| Formula | Space group | System | Functional | Remark | Result |
|---|---|---|---|---|---|
| LaFeSe3 | Pm-3m | - | SevenNet-l3i5 (machine-learned potential) | - | lowest optical phonon at the zone centre (negative if imaginary) -104.0 cm⁻¹ |
| GeTi | F4̄3m | - | LAK | - | volume 26.3 Å³/atom |
| AlGa₃Mn₄ | Pmmm | - | WC | - | density of states within about 0.2 eV of the Fermi level 0.477 states/eV per atom; spin polarisation near the Fermi level -26.81 %; largest spin moment on one atom 2.373 μB |
| NbSi₄W | Cmme | - | SCAN | doubtful: it includes the strain energy of another functional's geometry | formation energy -0.35 eV/atom |
| HgPbTe₃Zn | Imm2 | - | PBEsol | - | calculated smallest direct gap 0.840 eV |
| Au₂CoFe₃ | P3m1 | - | PET-OMat-S (machine-learned potential) | without LO-TO splitting | highest zone-center phonon frequency 235 cm-1 |
| tetragonal P₂Zn₃ | - | biaxially strained by +0.8% in the (001) plane | PBE | doubtful: the gap is so narrow that the bands may be inverted | hole mass (harmonic mean over directions) 0.189 m_e |
| Li2ClBr | Amm2 | - | PBE | - | calculated smallest direct gap 4.780 eV |